Computed values

Hf3CN2 (C2/m), ordered, space group C2/m, 39% unlike pairs | GGA-PBE | formation enthalpy: -1.56 eV atom⁻¹
ScGa2AlN4 (P-42m) | MACE-MPA-0+D3(BJ) (machine-learned potential) | formation enthalpy: -1.06 eV atom⁻¹
ThMg2 (Fd-3m) | PET-OMat-S (machine-learned potential) | formation enthalpy: 0.01 eV atom⁻¹ [experiment: ThMg2 (phase not stated): formation enthalpy = -7.5 kcal/mol, or -0.108 eV/atom (298 K)]
ZnPt2In3 (R3m) | PET-OMat-S (machine-learned potential) | formation enthalpy: -0.45 eV atom⁻¹
Li3Cr2Zn3 (P4mm) | GGA-PBE | formation enthalpy: 0.21 eV atom⁻¹
SiGe5N8 (Pm) | GGA-PBE (remark: doubtful) | formation enthalpy: -0.21 eV atom⁻¹
PtPd3GeSi3 (Pm) | DFT-LDA | formation enthalpy: -0.58 eV atom⁻¹
SnSi2 (I4/mmm) | r²SCAN | formation enthalpy: 0.57 eV atom⁻¹